Simulation summary

crystal; space group; system; theory; result; observed
zinc blende Si0.5Ge0.5; F-43m; ε_biax = -0.75% in the (001) plane; GW (G0W0@PBE); calculated band gap 0.9 eV; Si0.5Ge0.5 (alloy, amorphous): optical gap = 1.45 eV (film, hydrogenated a-Si,Ge:H, about 50 at.% Ge, glow discharge, Tauc plot)
Sb4S3Se3; Pmc21; +1.2% uniaxial strain along [001]; PBE+D3(BJ); mean electron mass 0.38 m_e; -
Sr2HfGeO6; Fm-3m; -; r2SCAN+rVV10; volume 12 Å³/atom; -
HfZrNb2O8; Amm2; ε_biax = +2% in the (001) plane; r2SCAN; "longest distance from Hf to its first shell of neighbours 2.409 Å; strain normal to the (001) plane -0.898 %"; -